Calculated properties

When SnRhSr (P4/nmm) (+3% uniaxial strain along [110], other dimensions held) is calculated with MACE-MPA-0 (machine-learned potential), the softest optical mode frequency at q = 0 (negative if unstable) is 62.73 cm⁻¹.